Calculations on WF6 adsorbed on α-quartz SiO2(10-10) with 7.6 vicinal silanols per nm² (coverage 0.76 per nm², intact) with r²SCAN+rVV10 yield a net Bader charge of the adsorbate of -0.02 e and an E_vac(after adsorption) − E_vac(before adsorption) of -0.05 eV. With r²SCAN+rVV10, we obtain for ZnEt2 adsorbed on bare Ge(111), with adatoms and rest atoms (2×2) (coverage 0.60 per nm², intact) (remark: at best metastable, as a reacted form is lower in r2SCAN+rVV10) a net Bader charge of the adsorbate of -0.11 e and an E_vac(after adsorption) − E_vac(before adsorption) of 0.09 eV. Calculations on atomic O adsorbed on Mo(321) precovered with 3.0 (CH3)3CN per nm² (1.67 nm² cell) with rev-vdW-DF2 (remark: the layer has a lower arrangement that the search missed; the search may have missed a lower arrangement of the layer) yield a net Bader charge of the adsorbate of -1.09 e, a Δφ on adsorption of -0.05 eV and a highest harmonic vibrational frequency of the adsorbate of 521 1/cm. Calculations on hydrogen atom adsorbed on Co/Si-terminated CoSi (100) with a prior H coverage of 17.9 per nm² (lateral cell area: 1.17 nm²) with rev-vdW-DF2 yield a net Bader charge of the adsorbate of -0.29 e, a Δφ on adsorption of -0.03 eV and a highest harmonic vibrational frequency of the adsorbate of 1703 1/cm.